First-principles data

| Compound | Space group | Case | Theory | Remark | Result |
|---|---|---|---|---|---|
| amorphous InGaZnO4 of low density (4.75 g/cm³) | - | O vacancy (charge +1; the missing O was bonded to 3 In; nearest metals In at 1.8 Å, In at 2.0 Å, In at 2.2 Å, Zn at 3.2 Å and Zn at 3.4 Å) | HSE06 hybrid DFT | not checked against measurements; a learned potential made the glass | energy relative to the mean of the two neighbouring charge states (positive if this form is never stable) 0.74 eV |
| alpha-quartz SiO2 | P3221 | C on Si's site next to Ge on Si's site, charge 0, C1 symmetry, local vibrational mode: the 2nd highest of 5, in a phonon gap | HSE06 at r²SCAN's lattice | its lab check passed, but had no case like this | harmonic wavenumber 1054 cm-1 |